amorphous phase of In-Ga-Zn-O with 4:1:1 cation stoichiometry, O atom (neighbours Ga at 1.82 Å (which has 4 O), Ga at 1.87 Å (4 O), Zn at 2.05 Å (4 O); 3.23 Å from the defect) at an O vacancy holding one H (charge +1; as H on metal; the missing O was bonded to 1 In and 2 Ga; nearest metals Ga at 1.8 Å, In at 2.3 Å, Ga at 2.7 Å, In at 3.6 Å and In at 3.6 Å) by r²SCAN (remark: not checked against measurements; a learned potential made the glass; without the cell's charged background, about 0.2 eV higher per unit of positive charge; with the core hole its sign may differ) -> O 1s XPS binding energy shift (initial-state approximation) referenced to the mean of all O sites in the defect-free film 0.47 eV, initial-state O 1s core-level binding energy shift relative to the same atom in the defect-free structure 0.20 eV
Ti(O)H + H⁻ channel of DEA to gaseous Ti(O)H2 by CCSD(T)//ωB97X-D3(BJ) (remark: not checked against measurements; some of this molecule's thresholds have a large triples correction) -> 0 K thermochemical limit for the reaction 2.11 eV
Ge, substitutional Re dopant, q = -1, without phonon-carrier scattering by r2SCAN + T-matrix and Boltzmann transport (remark: this method missed its lab check on dopants that give free carriers) -> κ_lat(300 K) at a defect concentration of 1×10¹⁷ cm⁻³ 60.3 W/(m·K), lattice thermal conductivity at 300 K for a defect concentration of 1 × 10¹⁸ cm⁻³ 59.8 W/(m·K), κ_ph (T = 300 K, n_def = 1 × 10¹⁹ cm⁻³) 55.5 W/(m·K), κ_latt(300 K) at a defect concentration of 1×10²⁰ cm⁻³ 39.0 W/(m·K), κ_lat(300 K) at a defect concentration of 1×10²¹ cm⁻³ 16.8 W/(m·K)
a-SiO2 with a surface OH coverage of 4.1 per nm², reaction O-[C4H12NSi]* + Hf(OiPr)4 → O-Hf(OiPr)3* + [C4H12NSi]OiPr (Hf(OiPr)4 = tetraisopropoxohafnium) at a full inhibitor layer of bis(dimethylamino)dimethylsilane (bound by SiMe2(NMe2)2 + H* → SiC4H12N* + C2H7N; 2.1 per nm²), less one molecule per cell,, lateral cell area: 1.45 nm² by optB88-vdW//r2SCAN+rVV10 (remark: not checked against measurements; an unconfirmed saddle; one patch of a glass that a learned potential made; the reference layer relaxed to a lower form; the slab has a lower form) -> TS energy relative to separated reactants 0.09 eV
gas-phase reaction B(tBu)Cl2 → BCl2 + tBu by a collision-limit estimate on CCSD(T)//PBE0-D3(BJ) (remark: not checked against measurements) -> upper-bound log10 k(p→∞) at 200 °C, with k in s⁻¹ -24.9, upper-bound log10 k(p→∞) at 300 °C, with k in s⁻¹ -17.1, upper-bound log10 k(p→∞) at 400 °C, with k in s⁻¹ -11.7
a-Si3N4 with 4.3 NH2/nm² and 4.3 NH/nm², reaction [C4H11N]* + HfCl4 → [C4H11N]·HfCl4* at a full inhibitor layer of butylamine (bound by BuNH2 → C4H11N*; 1.7 per nm²), lateral cell area: 1.16 nm² by rev-vdW-DF2//r2SCAN+rVV10 (remark: not checked against measurements; its edge-sharing tetrahedra may be unusually reactive; one patch of a glass that a learned potential made; the reference layer relaxed to a lower form; the separated products may be too high; the slab has a lower form) -> overall energy change of reaction from isolated reactants to isolated products 0.69 eV
NH* + * → H* + N* on Si-terminated CoSi2(111), with * a surface site by rev-vdW-DF2 -> stretched N-H bond length in the TS geometry (bond breaking) 1.61 Å, abs(ν_imag) at the TS, rigid slab 899 1/cm, net QTAIM charge on the adsorbate in the transition state -1.89 e, E_ZPE(TS) − E_ZPE(IS) -0.18 eV
W substituting for one Si atom at a depth of 4.6 Å in Si-terminated NiSi2(111), tungsten relaxes away from the ideal site by RPBE on rescaled rev-vdW-DF2 geometries (remark: the same calculation in rev-vdW-DF2 missed its lab check on pure metals) -> ΔE_sub (W from W(s), Si to Si(s)) 1.34 eV
monoclinic HfO2, substitutional Ce on the Hf site by HSE (remark: less sure for a partly filled d or f shell; the host's gap may be too narrow; not checked against measurements) -> acceptor ionization energy (0/-) 3.61 eV, acceptor level (0/-) below E_c 2.07 eV
bare, unpassivated NiSi(010) (space group No. 62, Pnma setting, b shortest), F atom (in C4F6, which has no bond to the surface; bonded to C; F-C 1.34 Å; one of 4 alike) of reacted octafluorocyclobutane (split into C4F6 (with no bond to the surface) and 2 × F (on Si)), surface coverage 0.89 nm⁻² by r2SCAN+rVV10 (remark: the thin slab distorts; the surface is metastable, as it has a lower form; other products may be lower) -> height along the surface normal, measured from the adsorbate-free slab's topmost heavy atom 4.7 Å
anatase TiO2 supercell of 16 formula units with 2 Ti replaced by Er and 1 O vacancy, most stable of the configurations tested, unstressed, P1 space group by DD-PBE0 on r2SCAN+rVV10 geometries (remark: not checked against measurements; the anatase cell is probably only metastable; 4f levels left out) -> theoretical E_g 3.81 eV
Si, defect pair of a H interstitial defect and a Fe interstitial defect, charge 0, spin 3/2, about Cs symmetry, nucleus: Si with 4 Si at 2.34 to 2.35 Å, 4.83 Å from the atom with the most spin by HSE -> integrated spin magnetization in the atom's Voronoi volume 0.025 electrons, l = 0 projected spin population in the atom's PAW sphere 0.003 electrons, p-projected spin magnetization within the atom's PAW sphere 0.011 electrons
MgO, F interstitial defect, in the q = -1 charge state by HSE -> isotropic on-site force constant of F 21.3 eV/Å²
gas-phase electron-impact dissociative ionization e + GeFCl2 → GeFCl⁺ + Cl + 2e by ωB97M-V//ωB97X-D3(BJ) (remark: not checked against measurements) -> 0 K thermochemical limit for the reaction 12.47 eV
the gas-phase dissociative electron attachment e⁻ + BH(OMe)2 → BH(OMe) + OCH3⁻ by ωB97M-V//ωB97X-D3(BJ) (remark: not checked against measurements) -> 0 K thermochemical limit for the reaction 4.36 eV
TiN (Fm-3m), free-standing 0.64 nm thick (100) film, 3 atomic layers, with 5.6 N atoms/nm² adsorbed in an ordered layer on the top face, 300 K, current along [011] by PBEsol on rescaled r2SCAN geometries (remark: not checked against measurements) -> ballistic conductance per unit width at E − E_F = -0.2 eV 5.81 G₀/nm, ballistic conductance per unit width at E − E_F = -0.1 eV 7.09 G₀/nm, ballistic conductance per unit width at E − E_F = +0.1 eV 7.53 G₀/nm, ballistic conductance per unit width at E − E_F = +0.2 eV 8.47 G₀/nm